First-principles data

compound; case; method; remark; result
β-Si3N4(0001) with NH2 and NH coverages of 6.0 and 6.0 nm⁻²; "etch step (*N)2SiF2 + SF4(g) → (*N)SiF3 + *N(SF3) (SF4 breaking the Si-N back bond; once the site has reacted with 1 HF; the site also has a dative bond to *NH2), cell area 1.50 nm²"; RPBE//r2SCAN+rVV10; not checked against measurements; "reactant adsorption energy (negative if bound) -0.03 eV; energy of the product state with respect to the non-interacting reactants 1.97 eV"
α-cristobalite SiO2(101) with 4.9 single silanols per nm²; "reaction O-WCl4* + NH3 → O-WCl3(NH2)* + HCl (co-reactant's ligand exchange; following O-H* + WCl5 → O-WCl4* + HCl; the grafted W is bonded to one O and one OH of the surface), 1.63 nm² cell"; HSE06-D3(BJ)//r2SCAN+rVV10; not checked against measurements; "adsorption energy before reaction (negative if bound) -1.74 eV; energy of reaction between isolated reactants and isolated products 0.03 eV; reaction energy for the lowest-energy site found, between separated reactants and separated products 0.03 eV; energy of the adsorbed products relative to the separated reactants, before desorption -0.50 eV; ΔE_des of the gaseous product 0.52 eV"
hydroxylated alpha-Al2O3(0001) (5.1 terminal and 5.1 bridging OH per nm²); reaction O-H* + ZrCp(NMe2)3 → O-Zr(C5H5)(NMe2)2* + HNMe2 (first ligand exchange), 1.37 nm² supercell; ωB97M-V//r2SCAN+rVV10; not checked against measurements; "adsorption energy before reaction (negative if bound) -1.83 eV; reaction energy for the lowest-energy site found, between separated reactants and separated products -1.90 eV"
Ge(111) terminated with one F per outermost Ge atom; etch step (*Ge)3GeF + MeOH(g) → (*Ge)3Ge(OCH3) + HF(g) (MeOH replacing F), 1.25 nm² supercell; ωB97M-V//r2SCAN+rVV10 with a CCSD(T) cluster correction; not checked against measurements; "adsorption energy before reaction (negative if bound) -0.67 eV; E_rxn, isolated reactants to isolated products -0.16 eV; ΔE from separated reactants to adsorbed products, prior to desorption -0.58 eV; energy change on desorption of the gaseous product 0.41 eV"
clean GaN(0001)-(2×2) surface with Ga adatoms; "reaction AsH3(g) → AsH2* + H* (dissociative adsorption; AsH2 goes to the Ga rest atom and H to the Ga adatom) at an adatom and the nearest rest atom (bare Ga and bare Ga), 1.05 nm² supercell"; rev-vdW-DF2//r2SCAN+rVV10; not checked against measurements; "adsorption energy before reaction (negative if bound) -0.85 eV; overall reaction energy, from the separated reactants to the product -1.60 eV"
clean (110) face of In0.5Ga0.5As; "reaction Ga(CH3)3(g) → Ga(CH3)2* + CH3* (dissociative adsorption; Ga(CH3)2 goes to the As atom and CH3 to the Ga atom) at two bonded surface atoms (bare Ga and bare As), 1.46 nm² supercell"; rev-vdW-DF2//r2SCAN+rVV10; "not checked against measurements; one random arrangement of the alloy"; "adsorption energy before reaction (negative if bound) -0.80 eV; overall reaction energy, from the separated reactants to the product -1.08 eV"
fluorinated wurtzite ZnO(0001), with 5.6 bridging F per nm²; etch step *ZnF2 + HF(g) → *ZnF2-F + H (on 1 O), where F is shared with Zn and Zn (HF splitting its H-F bond), 1.08 nm² cell; HSE06-D3(BJ)//r2SCAN+rVV10; "not checked against measurements; the polar slab has an unscreened field"; "reactant adsorption energy (negative if bound) -0.95 eV; energy of the product state with respect to the non-interacting reactants -0.82 eV"
clean platinum (111) surface; reaction TiCl4 → TiCl3* + Cl* (dissociative adsorption), 1.07 nm² supercell; RPBE//r2SCAN+rVV10; "not checked against measurements; its electronic state is in doubt"; "adsorption energy before reaction (negative if bound) 0.37 eV; overall reaction energy, from the separated reactants to the product 0.47 eV"